[HSE06 on r²SCAN geometries] amorphous InGaZnO4, O atom (bonded to 2 In and 1 Ga; 3.22 Å from the defect) at an O vacancy (charge +2; the missing O was bonded to 2 In and 1 Ga; nearest metals In at 2.3 Å, Ga at 2.9 Å, In at 3.0 Å, Ga at 3.7 Å and Ga at 3.8 Å) (remark: such values missed their lab check; a learned potential made the glass): quadrupole coupling C_Q of ¹⁷O = 5.85 MHz
[LAK on r²SCAN geometries] amorphous oxide with a metal composition of In:Ga:Zn = 1:1:4, O atom (bonded to 2 In and 2 Zn; 2.80 Å from the defect) at an O vacancy (charge 0; the missing O was bonded to 1 Ga and 2 Zn; nearest metals Zn at 1.5 Å, Ga at 1.6 Å, Zn at 1.8 Å, Zn at 3.4 Å and In at 3.6 Å) (remark: such values missed their lab check; a learned potential made the glass): quadrupole coupling C_Q of ¹⁷O = 0.97 MHz
[r2SCAN] amorphous oxide with a metal composition of In:Ga:Zn = 2:1:1, O atom (bonded to 2 Ga and 1 Zn; 2.90 Å from the defect) at an O vacancy (charge 0; the missing O was bonded to 2 In and 2 Zn; nearest metals Zn at 1.6 Å, Zn at 1.9 Å, In at 2.1 Å, In at 2.5 Å and Ga at 3.4 Å) (remark: such values missed their lab check; a learned potential made the glass): quadrupole coupling C_Q of ¹⁷O = 4.14 MHz, field-gradient asymmetry η = 0.79
[LAK on r²SCAN geometries] glassy In2O3, O atom (bonded to 4 In; 3.11 Å from the defect) at an O vacancy (charge +2; the missing O was bonded to 3 In; nearest metals In at 2.1 Å, In at 2.1 Å, In at 2.3 Å, In at 3.5 Å and In at 3.6 Å) (remark: such values missed their lab check; a learned potential made the glass; includes a lasting rearrangement of the glass; the sign means little, as η is near 1): quadrupole coupling C_Q of ¹⁷O = -1.69 MHz